Calculated properties

wurtzite GaN (space group No. 186), pair made of an arsenic-for-nitrogen substitution and a lithium-for-gallium substitution, charge -1, spin 1/2, about C3v symmetry, nucleus: Ga with 4 N at 1.89 to 1.97 Å, 3.57 Å from the atom with the most spin, mean of 6 alike; DFT-HSE06 (remark: the isotropic part lacks core polarization); principal value of A(⁶⁹Ga) closest to zero -13.0 MHz; ⁶⁹Ga principal hyperfine coupling constant (second largest in magnitude) -13.5 MHz; ⁶⁹Ga principal hyperfine coupling constant (largest in magnitude) -14.0 MHz